Task: estimate the r2SCAN + transition-state theory result for H at an interstitial site in amorphous In-Ga-Zn oxide (In:Ga:Zn = 1:2:1 at. ratio) (realization no. 6 of the 171-atom cell) (remark: a learned potential made the glass; the activation energy is too high, to judge by measurements).
Answer: log D (base 10, D in cm²/s) at 200 °C with E_F pinned at the CBM and trapping in the -1 charge state -11.3

Task: estimate the HISS + transition-state theory with r2SCAN prefactors result for interstitial H in amorphous In-Si oxide (In:Si = 14:1) (152-atom sample no. 6) (remark: a learned potential made the glass; the activation energy is too high, to judge by measurements on In-Ga-Zn oxides).
Answer: log10(D [cm²/s]) (q = +1, T = 100 °C) -20.8, log10(D [cm²/s]) (q = +1, T = 200 °C) -16.3, log10(D [cm²/s]) (q = +1, T = 300 °C) -13.5 and log10(D [cm²/s]) (q = +1, T = 400 °C) -11.6

Q: What does HSE06 (relaxed in HSE06) + transition-state theory with r2SCAN prefactors give for interstitial H in amorphous In-Ga-Zn oxide (In:Ga:Zn = 2:1:2) (161-atom sample no. 2) (remark: a learned potential made the glass; the activation energy is too high, to judge by measurements)?
A: The log10(D [cm²/s]) (q = +1, T = 100 °C) is -20.4, the log10(D [cm²/s]) (q = +1, T = 200 °C) is -16.2, the log10(D [cm²/s]) (q = +1, T = 300 °C) is -13.5 and the log10(D [cm²/s]) (q = +1, T = 400 °C) is -11.6.

Q: What does HSE06 + transition-state theory with r2SCAN prefactors give for interstitial H in amorphous In2O3 (in cells of 150 atoms) (realization no. 4 of the 150-atom cell) (remark: a learned potential made the glass; the activation energy is too high, to judge by measurements on In-Ga-Zn oxides)?
A: The log10(D [cm²/s]) (q = +1, T = 100 °C) is -17.8, the log10(D [cm²/s]) (q = +1, T = 200 °C) is -14.2, the log10(D [cm²/s]) (q = +1, T = 300 °C) is -12.0 and the log10(D [cm²/s]) (q = +1, T = 400 °C) is -10.4.

Q: What does HSE06 (relaxed in HSE06) + transition-state theory with r2SCAN prefactors give for interstitial H in amorphous In-Sn-Zn oxide (In:Sn:Zn = 3:1:2) (mean over samples) (remark: a learned potential made the glass; the activation energy is too high, to judge by measurements on In-Ga-Zn oxides)?
A: The log10(D [cm²/s]) (q = +1, T = 100 °C) is -16.6, the log10(D [cm²/s]) (q = +1, T = 200 °C) is -13.5, the log10(D [cm²/s]) (q = +1, T = 300 °C) is -11.5 and the log10(D [cm²/s]) (q = +1, T = 400 °C) is -10.1.

Task: estimate the HISS + transition-state theory with r2SCAN prefactors result for H at an interstitial site in amorphous In-Ga-Mg oxide (In:Ga:Mg = 1:1:1 at. ratio) (realization no. 1 of the 154-atom cell) (remark: a learned potential made the glass; the activation energy is too high, to judge by measurements on In-Ga-Zn oxides; corrected for the glass's own relaxation).
Answer: log D (base 10, D in cm²/s) at 100 °C with E_F pinned at the CBM and trapping in the -1 charge state -24.7, log D (base 10, D in cm²/s) at 200 °C with E_F pinned at the CBM and trapping in the -1 charge state -19.2, log D (base 10, D in cm²/s) at 300 °C with E_F pinned at the CBM and trapping in the -1 charge state -15.6 and log D (base 10, D in cm²/s) at 400 °C with E_F pinned at the CBM and trapping in the -1 charge state -13.1

Task: estimate the HSE06 + transition-state theory with r2SCAN prefactors result for hydrogen interstitial defect in a-In-Zn-O, In/Zn = 2/1 (realization no. 8 of the 168-atom cell) (remark: a learned potential made the glass; the activation energy is too high, to judge by measurements; corrected for the glass's own relaxation).
Answer: log10(D [cm²/s]) (q = +1, T = 100 °C) -16.9, log10(D [cm²/s]) (q = +1, T = 200 °C) -13.5, log10(D [cm²/s]) (q = +1, T = 300 °C) -11.4 and log10(D [cm²/s]) (q = +1, T = 400 °C) -9.8

Q: What does DD-PBE0 + transition-state theory with r2SCAN prefactors give for H at an interstitial site in amorphous In-Ga-Zn oxide (In:Ga:Zn = 1:1:2 at. ratio) (mean over samples) (remark: a learned potential made the glass; the activation energy is too high, to judge by measurements)?
A: The log D (base 10, D in cm²/s) at 100 °C with E_F pinned at the CBM and trapping in the -1 charge state is -18.4 and the log D (base 10, D in cm²/s) at 200 °C with E_F pinned at the CBM and trapping in the -1 charge state is -14.8.

Task: estimate the HSE06 (relaxed in HSE06) + transition-state theory with r2SCAN prefactors result for interstitial H in amorphous In-Sn oxide (In:Sn = 9:1) (153-atom sample no. 6) (remark: a learned potential made the glass; the activation energy is too high, to judge by measurements on In-Ga-Zn oxides).
Answer: log10(D [cm²/s]) (q = +1, T = 100 °C) -20.1, log10(D [cm²/s]) (q = +1, T = 200 °C) -16.1, log10(D [cm²/s]) (q = +1, T = 300 °C) -13.4 and log10(D [cm²/s]) (q = +1, T = 400 °C) -11.6

Q: What does DD-PBE0 + transition-state theory with r2SCAN prefactors give for V_O in a-In-Ga-Zn-O (In:Ga:Zn = 3:1:1) (realization no. 7 of the 168-atom cell) (remark: a learned potential made the glass; not checked against measurements; the highest saddle's energy is only estimated; corrected for the glass's own relaxation)?
A: The log10(D [cm²/s]) (q = +2, T = 100 °C) is -16.4, the log10(D [cm²/s]) (q = +2, T = 200 °C) is -13.0, the log10(D [cm²/s]) (q = +2, T = 300 °C) is -10.9 and the log10(D [cm²/s]) (q = +2, T = 400 °C) is -9.3.

Q: What does HISS + transition-state theory with r2SCAN prefactors give for V_O in a-In-Ga-Zn-O (In:Ga:Zn = 2:1:1) (realization no. 1 of the 171-atom cell) (remark: a learned potential made the glass; not checked against measurements; corrected for the glass's own relaxation)?
A: The log D (base 10, D in cm²/s) at 100 °C with E_F pinned at the CBM and trapping in the 0 charge state is -24.1, the log D (base 10, D in cm²/s) at 200 °C with E_F pinned at the CBM and trapping in the 0 charge state is -18.9 and the log D (base 10, D in cm²/s) at 300 °C with E_F pinned at the CBM and trapping in the 0 charge state is -15.6.

Q: What does HSE06 (relaxed in HSE06) + transition-state theory with r2SCAN prefactors give for interstitial H in amorphous In-Ga-Zn oxide (In:Ga:Zn = 10:1:1) (mean over samples) (remark: a learned potential made the glass; the activation energy is too high, to judge by measurements)?
A: The log D (base 10, D in cm²/s) at 100 °C with E_F pinned at the CBM and trapping in the -1 charge state is -19.3, the log D (base 10, D in cm²/s) at 200 °C with E_F pinned at the CBM and trapping in the -1 charge state is -15.5 and the log D (base 10, D in cm²/s) at 300 °C with E_F pinned at the CBM and trapping in the -1 charge state is -13.0.

Task: estimate the HSE06 (relaxed in HSE06) + transition-state theory with r2SCAN prefactors result for H at an interstitial site in amorphous In-Hf-Zn oxide (In:Hf:Zn = 3:1:2 at. ratio) (realization no. 3 of the 145-atom cell) (remark: a learned potential made the glass; the activation energy is too high, to judge by measurements on In-Ga-Zn oxides).
Answer: log10(D [cm²/s]) (q = +1, T = 100 °C) -18.3, log10(D [cm²/s]) (q = +1, T = 200 °C) -14.8, log10(D [cm²/s]) (q = +1, T = 300 °C) -12.5 and log10(D [cm²/s]) (q = +1, T = 400 °C) -10.9

Q: What does DD-PBE0 + transition-state theory with r2SCAN prefactors give for hydrogen interstitial defect in a-In-Ge-O, In/Ge = 5/1 (realization no. 5 of the 155-atom cell) (remark: a learned potential made the glass; the activation energy is too high, to judge by measurements on In-Ga-Zn oxides)?
A: The log10(D [cm²/s]) (q = +1, T = 100 °C) is -17.9, the log10(D [cm²/s]) (q = +1, T = 200 °C) is -14.6, the log10(D [cm²/s]) (q = +1, T = 300 °C) is -12.4 and the log10(D [cm²/s]) (q = +1, T = 400 °C) is -10.9.

Q: What does HSE06 (relaxed in HSE06) + transition-state theory with r2SCAN prefactors give for O-vacancy defect in an a-In-Ga-O film composition of In:Ga = 1:2 (atomic) (realization no. 4 of the 180-atom cell) (remark: a learned potential made the glass; not checked against measurements; corrected for the glass's own relaxation)?
A: The log10(D [cm²/s]) (q = +2, T = 100 °C) is -20.0, the log10(D [cm²/s]) (q = +2, T = 200 °C) is -15.9, the log10(D [cm²/s]) (q = +2, T = 300 °C) is -13.2 and the log10(D [cm²/s]) (q = +2, T = 400 °C) is -11.4.

Q: What does HISS + transition-state theory with r2SCAN prefactors give for an O vacancy in amorphous In-Ga-Zn oxide (In:Ga:Zn = 5:1:3) (mean over samples) (remark: a learned potential made the glass; not checked against measurements)?
A: The log D (base 10, D in cm²/s) at 100 °C with E_F pinned at the CBM and trapping in the 0 charge state is -22.4 and the log D (base 10, D in cm²/s) at 200 °C with E_F pinned at the CBM and trapping in the 0 charge state is -17.9.